Calculated properties

## titanium nitride (TiN) [Fm-3m, #225], Ti termination of the (111) surface, non-reconstructed
RPBE on rescaled PBEsol geometries results
remark: not checked against measurements
electron work function: 4.5 eV

## cobalt (Co) [P6_3/mmc, #194], brittle cleavage along a (0001) sheet of La solutes occupying Co lattice sites, La at the cleaved surface after relaxation, La areal density 4.78 nm⁻², i.e. 1 per 4 in-plane primitive cells, uncharged cell, interlayer spacing 1.98 Å at the cut
DFT-PBEsol results
electron work function (of the face with La): 1.9 eV